Calculated properties

| Compound | Symmetry | Case | Functional | Remark | Result |
|---|---|---|---|---|---|
| gas-phase dissociation Ru(allyl)2(CO)⁻ → Ru(allyl)2⁻ + CO | - | - | ωB97M-V//ωB97X-D3(BJ) | not checked against measurements; far from the other functionals | dissociation energy at 0 K 1.37 eV |
| indium gallium zinc oxide | P2/m | Sn_{In}-Zn_{Ga}, row-ordered Ga/Zn, charge state 0, at the In site coordinated by 6 O (2.17–2.23 Å) | r2SCAN meta-GGA | such values missed their lab check, which had only other elements | initial-state Zn 2p binding-energy shift from the perfect crystal (one atom 1.8 Å from the defect's centre) -0.26 eV; initial-state Ga 2p binding-energy shift from the perfect crystal (one atom 3.8 Å from the defect's centre) -0.17 eV; initial-state Ga 2p binding-energy shift from the perfect crystal (one atom 4.1 Å from the defect's centre) -0.34 eV; initial-state Zn 2p binding-energy shift from the perfect crystal (mean over 2 atoms 4.8 Å from the defect's centre) -0.29 eV |